When Fe_i-H_i in silicon (charge +2, spin 3/2, about Cs symmetry, nucleus: Fe with 10 Si at 2.42 to 2.81 Å, part of the defect and with the most spin) is calculated with DFT-HSE06, the net spin on the atom (in its Voronoi cell) is 2.780 electrons, the net s spin on the atom (in its PAW sphere) is 0.016 electrons, the net p spin on the atom (in its PAW sphere) is 0.015 electrons and the net d spin on the atom (in its PAW sphere) is 2.718 electrons.